* V4GaGe (P4/mmm), (101) surface, 11.7 Å film: r²SCAN (remark: doubtful) DOS near EF (about ±0.2 eV) 0.705 states/eV per atom, near-EF spin polarization 13.77 %, maximum spin magnetic moment on a single atom 2.264 μB
* Zn5Cd3Te8 (No. 25), neutral Cd antisite on the Zn site (CdZn) (site 1 of 4), simulation box of 32 atoms: HSE06 calculated widest DOS gap near the Fermi level EF 1.840 eV, calculated occupied-unoccupied gap 1.840 eV
* Zn6Ca5Sr (No. 12), neutral Ca-site vacancy (VCa) (site 3 of 3), relative to the pure elements, supercell of 36 atoms: PBEsol E_f 1.71 eV
* (11-20)-oriented MoWZn2N4 surface (No. 187), 5.8 Å slab: PET-OMat-S (machine-learned potential) surface energy γ 1.95 J/m2
* Pt2SSe3 (No. 11), nanosheet, 1 monolayer: rMS-RPBEl E_vac − E_CBM 4.10 eV
* (10-10)-oriented Zn6Zr2Sc surface (No. 191), 6.4 Å slab: vdW-DF2 WF 4.57 eV
* (110)-oriented InAgIrMg surface (No. 216), 6.8 Å slab: LDA (remark: doubtful: it includes the strain energy of another functional's geometry) surface energy γ 1.28 J/m2
* Sc2MoO6 (P42/mnm), (001) surface, 4.6 Å film: HISS calculated smallest direct gap 4.035 eV
* CrTiHfN3 (P3m1), (11-20) surface, 7.7 Å film: r²SCAN (remark: not the ground state) net spin moment 0.52 Bohr magnetons per atom
* MoSn2 (I4/mcm), neutral H interstitial, 24-atom cell: PBEsol DOS near EF (about ±0.4 eV) 0.458 states/eV per atom
* (100)-oriented BiIn2Au2 surface (No. 36), 8.6 Å slab: N12 (remark: doubtful: it includes the strain energy of another functional's geometry) surface energy γ 0.58 J/m2
* Zn4HgCdS6 (No. 156), neutral interstitial H atom (H_i), simulation box of 36 atoms: optB86b-vdW (remark: doubtful: the moment doesn't fit the electron count, so bands are partly filled on this k-mesh) total spin moment per cell 0.876 μB, maximum spin magnetic moment on a single atom 0.151 μB
* Al5Ir (No. 140), neutral Al interstitial (Al_i), Ir-rich case, periodic cell with 24 atoms: r²SCAN+SOC E_f 2.01 eV
* Al5Co4Nb (No. 123): MS1 DOS near EF (about ±0.2 eV) 0.477 states/eV per atom
* Bi4TeSe5 (No. 8): optB86b-vdW volume per atom 30.3 Å^3/atom
* Zn2CaBa3N2Sb2 (No. 6): MACE-MPA-0 (machine-learned potential) volume per atom 27.3 Å^3/atom
* zinc-blende ZnSe (F-43m), Pb substituting for Zn, 6.25% Pb: r²SCAN unit-cell parameter a 5.735 Å, average bond length at the dopant site (4 nearest neighbors) 2.868 Å, relative change in volume per atom 3.755 %
* NbW2MoS8 (Pmm2), neutral S vacancy (site 3 of 4), 24-atom cell: GFN1-xTB (tight binding) DOS near EF (about ±0.4 eV) 0.246 states/eV per atom
* LiSc2BiO6 (R3): optB86b-vdW (remark: doubtful: it includes the strain energy of another functional's geometry) heat of formation -2.54 eV/atom
* BiAgPdNi5 (No. 38): HSE06 (remark: doubtful: the cell isn't fully relaxed) heat of formation -0.01 eV/atom
* Hf2PtSi2 (P4/mbm), (100) surface, 9.5 Å film: r²SCAN+SOC WF 3.64 eV
* CdZnIn4O8 (C2/m), neutral In vacancy (6-fold site), 28-atom cell, from the pure elements: MACE-MPA-0 (machine-learned potential) E_f 7.53 eV
* Co8Al3B (P422): MACE-MPA-0 (machine-learned potential) arithmetic mean of the Voigt and Reuss shear moduli 37.16 GPa, VRH Young's modulus 103.7 GPa, frequency of the highest optical mode at Γ in the computed cell 559.9 cm-1, mixing enthalpy with respect to I4/mcm Co2B and I4/mcm Co2Al 40.47 meV atom⁻¹, Poisson's ratio (Voigt–Reuss–Hill average) 0.395, longitudinal sound velocity vl (polycrystalline) 5.591 km s⁻¹
* (101)-oriented Al3PtFe2 surface (No. 123), 11.0 Å slab: PBEsol surface energy γ 2.40 J/m2